Simulation summary

SrLaMnFeO₆ [Cm] was studied in r2SCAN+U, where its depth of the opposite-spin VBM below the overall VBM equals 0.44 eV and its opposite-spin conduction band edge above the CBM equals 0.17 eV.
AgZn₄ [Immm] was studied in r2SCAN (remark: metallic, and in good metals electrons carry most of the heat), where its K/G equals 4.05, its longitudinal sound velocity vL equals 3.89 km/s, its transverse speed of sound equals 1.68 km/s, its vm equals 1.89 km/s, its T_Debye equals 230 K and its minimum lattice thermal conductivity κ_min equals 0.67 W/m·K.
Cu₂Au₄AlSb [R-3m] was studied in r2SCAN, where its energy width ΔE of the hyperbolic window equals 0.00 eV and its mean interband ε″ (800–2500 nm) equals 52.
Within HSE06, La5YAs6 [C2/m] is found to have a calculated band gap of 0.00 eV.
Within r2SCAN, Au₃InAl [P2₁/m] is found to have an Al 3p electron count per atom (filled states) of 2.4 and a band center ε_3p − EF of occupied Al states of -4.67 eV.
PdInSn₃ [C2/m] was studied in r2SCAN, where its imaginary dielectric function ε2 (interband only) at 0.5 eV equals 117, its imaginary dielectric function ε2 (interband only) at 0.75 eV equals 92, its imaginary dielectric function ε2 (interband only) at 1 eV equals 77, its imaginary dielectric function ε2 (interband only) at 1.25 eV equals 61, its imaginary dielectric function ε2 (interband only) at 1.5 eV equals 50 and its imaginary dielectric function ε2 (interband only) at 2 eV equals 30.
Within r2SCAN, La6CoPdPt2 [R3] is found to have an unscreened Drude ħω_p of 2.09 eV, a lowest of the three principal unscreened plasma energies of 1.90 eV, a lowest plasmon energy ħω_pl of 10.96 eV, a plasmonic quality factor −ε1/ε2 at 633 nm of 0.20, a total solar absorptance of an opaque surface of 43 % and a T_vis of a 10 nm film of 29 %.
Within r2SCAN+rVV10, Rb₂TmYSe₄ [P2/m] is found to have a NN Tm–Se separation of 2.84 Å, a NN Y–Se separation of 2.88 Å and a NN Rb–Se separation of 3.38 Å.
Within r2SCAN, Ni₅Pt₄Au [P4/mmm] is found to have an orbital-resolved DOS at EF for Ni 3d (eV⁻¹ per Ni atom) of 1.36, an orbital-resolved DOS at EF for Pt 5d (eV⁻¹ per Pt atom) of 0.56 and an orbital-resolved DOS at EF for Au 5d (eV⁻¹ per Au atom) of 0.17.
Na2Bi2US6 [C2/m] was studied in HSE06, where its calculated band gap equals 2.56 eV.
Within r2SCAN, La₄CuAl₃O₁₂ [Im-3m] is found to have a K/G of 1.54, a longitudinal sound velocity vL of 7.56 km/s, a transverse speed of sound of 4.46 km/s, a vm of 4.94 km/s, a T_Debye of 661 K and a minimum lattice thermal conductivity κ_min of 1.9 W/m·K.
K2Se2S [Cmc21] was studied in HSE06, where its calculated band gap equals 1.80 eV.
BrF5 [Cmc21] was studied in r2SCAN+rVV10 shifted to the HSE06 gap, where its absorption threshold for vertical transitions at α = 1 μm⁻¹ equals 5.40 eV, its calculated onset–gap separation (E_onset − E_gap) equals 0.13 eV, its absorption threshold for vertical transitions at α = 10 μm⁻¹ equals 5.41 eV, its linear absorption coefficient (direct transitions, 589 nm) equals 0.00 per μm and its η_max of an ideal 0.5 μm thick solar cell (direct transitions only) equals 0.0 %.
C10H12CdO8 [C2/c] was studied in r2SCAN+rVV10 shifted to the HSE06 gap, where its absorption threshold for vertical transitions at α = 1 μm⁻¹ equals 4.56 eV, its calculated onset–gap separation (E_onset − E_gap) equals 0.00 eV, its absorption threshold for vertical transitions at α = 10 μm⁻¹ equals 4.59 eV, its linear absorption coefficient (direct transitions, 589 nm) equals 0.00 per μm and its η_max of an ideal 0.5 μm thick solar cell (direct transitions only) equals 0.0 %.
Within r2SCAN, La₂PdCu [Amm2] is found to have a La 5d electron count per atom (filled states) of 2.2, a band center ε_5d − EF of occupied La states of -1.88 eV, a La 4f electron count per atom (filled states) of 0.1, a band center ε_4f − EF of occupied La states of -1.92 eV, a Pd 4d electron count per atom (filled states) of 9.2 and a band center ε_4d − EF of occupied Pd states of -3.40 eV.
Within r2SCAN, K2GeF4 [Cmcm] is found to have a m*_DOS (electrons) of 2.1 mₑ, an electron effective density of states (Nc) at 300 K of 7.7e+19 cm^-3, an energy difference between the first and second conduction bands of 1.34 eV, an effective mass of holes of 1.2 mₑ, a hole density-of-states effective mass of 2.1 mₑ and a Nv at 300 K of 7.6e+19 cm^-3.